Simulation summary

According to r2SCAN+SOC, a lead atom occupying a tin lattice site (PbSn) (site 1 of 2) in SnSiGe2 (space group Pmc21, orthorhombic) (1/8 substitution) has a calculated E_LUMO − E_HOMO of 0.000 eV. According to r2SCAN-L, aluminum monotelluride (AlTe) (space group Fm-3m, cubic) has an electronic density of states near the Fermi level (within about 0.4 eV) of 0.430 states/eV per atom. At the GGA-PBEsol level, the (100) surface plane of Ti2Bi (space group I4/mmm, tetragonal) (film 4.1 angstroms in thickness) shows an electronic density of states near the Fermi level (within about 0.2 eV) of 1.934 states/eV per atom. At the EAM (force field) level, the (001) surface of NiTi (space group P21/m) (18.6 Å film) (remark: doubtful) shows a γ_surf of 1.71 J/m^2. According to TASK, the (100) surface plane of Cu5Al2Si (space group I4/mmm, tetragonal) (film 9.4 angstroms in thickness) has an electron work function of 4.34 eV. According to sX-LDA, the (0001) surface of Mg3BN3 (space group P63/m) (6.7 Å film) has an EA of 2.97 eV. At the r²SCAN level, Br substituting for S (site 2 of 4) in ZrSn3S6Te2 (space group Cm) (1 in 12) shows an electronic density of states near the Fermi level (within about 0.4 eV) of 0.227 states/eV per atom. According to rSCAN, a tin atom occupying an indium lattice site (SnIn) (site 1 of 2) in Na3InP2 (space group P21/c, monoclinic) (1/8 substitution) (remark: doubtful: it includes the strain energy of another functional's geometry) has a substitutional energy of 1.04 eV. According to PET-MAD-S 1.6 (machine-learned potential), the (10-10) surface plane of La3In2Ge (space group P-3m1, trigonal) (film 9.3 angstroms in thickness) has a γ_surf of 0.91 J/m^2. According to HSE, AlSiP3 (space group Pnma, orthorhombic) has a calculated smallest direct gap of 1.910 eV. According to optB88-vdW+U, CrGeO4 (space group I41md, tetragonal) has a calculated band gap Eg of 0.15 eV. According to r²SCAN, Y4Ru4Ga (space group C2/m, monoclinic) has an atomic volume of 21.3 Å^3/atom. According to r²SCAN, Sc6Ge2N (space group Fm-3m, cubic) has an electronic density of states near the Fermi level (within about 0.4 eV) of 0.990 states/eV per atom. At the HSE level, the (001) surface plane of SrHN (space group Pnma, orthorhombic) (film 11.1 angstroms in thickness) shows a calculated band gap Eg of 1.89 eV. At the r²SCAN level, P substituting for O (next to 2 Ge and 1 Si) in GeSiO4 (space group Cmmm) (1 in 32) shows a substitutional energy of 8.97 eV. According to HSE, a mercury atom occupying an indium lattice site (HgIn) (site 1 of 2) in RbAcIn2Br6 (space group R3, rhombohedral) (1/6 substitution) (remark: doubtful: it includes the strain energy of another functional's geometry) has a substitutional energy of 1.40 eV. According to r²SCAN, a nickel atom occupying an indium lattice site (NiIn) in wolframite indium tantalate (1/4 substitution) has a net spin magnetisation per cell of 3 μB and a largest on-site spin moment of 2.013 μB. At the TM level, MgZnV2O6 (space group Amm2) (remark: doubtful) shows an electron effective mass m* of 2.17 m_e. According to BEEF-vdW, the (110) surface plane of Mo5Ir4Rh (space group P4/mmm, tetragonal) (film 7.7 angstroms in thickness) (remark: doubtful: it includes the strain energy of another functional's geometry) has a γ_surf of 3.11 J/m^2. According to SevenNet-l3i5 (machine-learned potential), YMn4Si2 (space group Cmmm, orthorhombic) (remark: without LO-TO splitting) has a top zone-centre optical mode of 392 cm^-1. According to HISS, the (100) surface plane of Ba2CoB2O6 (space group C2/m, monoclinic) (film 12.5 angstroms in thickness) (remark: not the ground state) has an EA of 0.59 eV. At the SCAN+rVV10 level, a copper atom occupying a silver lattice site (CuAg) in YAgAl (space group P3m1, trigonal) (1/18 substitution) shows an electronic density of states near the Fermi level (within about 0.4 eV) of 0.534 states/eV per atom. According to HSE, AlGa3Ge2O10 (space group Cm) (remark: doubtful: it includes the strain energy of another functional's geometry) has an energy of mixing ΔE_mix (reference states: Ga2GeO5 and Al2GeO5, both in space group Cmcm) of 4.909 meV per atom. According to r2SCAN+rVV10, the (10-10) surface of Fe2Co3Ga (space group P-3m1) (6.9 Å film) (remark: doubtful) has a spin polarization ratio near the Fermi energy of -2.40 %.